DFT results

Calculations on Al-site Hf neighboring the O self-interstitial in α-alumina (charge 0, spin 1/2, about C1 symmetry, nucleus: Al with 6 O at 1.83 to 2.03 Å, 1.91 Å from the atom with the most spin) with HSE06 (remark: this charge is never the stable one) yield a ²⁷Al quadrupolar coupling constant of 4.83 MHz, an asymmetry parameter η of 0.82, a Voronoi atomic spin population ρ of -0.004 electrons, a net s-electron spin within the atom's projector augmented-wave sphere of -0.001 electrons, a p contribution to the site's PAW-sphere spin magnetisation of -0.002 electrons and an integrated d spin density inside the atomic PAW sphere of -0.001 electrons.
Calculations on Al-site Si neighboring Al-site Zr in wurtzite aluminum nitride in P6$_{3}$mc (charge +1, spin 1/2, about C1 symmetry, nucleus: Al with 4 N at 1.88 to 1.90 Å, 3.28 Å from the atom with the most spin) with PBEsol on HSE06 geometries yield a ²⁷Al quadrupolar coupling constant of -1.58 MHz and a Voronoi atomic spin population ρ of 0.011 electrons.